Q: What does HSE06 on r2SCAN geometries give for Mn on Al's site at the Al core of the 30° Shockley partial in AlAs (space group F-43m) (Burgers vector 1/6⟨112⟩, line along ⟨110⟩, glide plane (111), core structure: glide set, with its core atoms paired along the line, one defect per 16.1 Å of line) (remark: the same calculation in r2SCAN missed its lab check in Si; includes the potential of a charged line, which depends on the cell)?
A: The defect–dislocation interaction energy at EF = Eg/2 above the VBM, attraction counted as positive, charge +1 at the core and -1 in bulk is 0.62 eV, the defect–dislocation binding energy for q = +1, positive for attraction is 2.34 eV and the defect–dislocation binding energy for q = -1, positive for attraction is 0.07 eV.